First-principles data

At the HSE06 level, In on Hf's site near the interface of amorphous HfO2 on amorphous InGa3Zn2O8 (1.4 Å into the amorphous HfO2 from interface 2, at a site bonded to 6 O) (remark: one site in one model; a metastable level; the glass itself may hold the carrier; this method missed its lab check) shows a transition level above valence band of amorphous InGa3Zn2O8 (0/-1) of 0.97 eV, a transition level below conduction band of amorphous InGa3Zn2O8 (0/-1) of 1.89 eV, a transition level above valence band of amorphous HfO2 (0/-1) of 0.89 eV and a transition level below conduction band of amorphous HfO2 (0/-1) of 4.66 eV. According to HISS, W on Ga's site near the interface of amorphous Al2O3 on amorphous InGa3Zn2O8 (0.6 Å into the amorphous InGa3Zn2O8 from interface 1, at a site bonded to 4 O) (remark: one site in one model; one charge is only metastable; the glass itself may hold the carrier; includes a wider rearrangement of the stack; not converged with the cell's size) has a transition level above valence band of amorphous InGa3Zn2O8 (+2/+1) of 3.86 eV.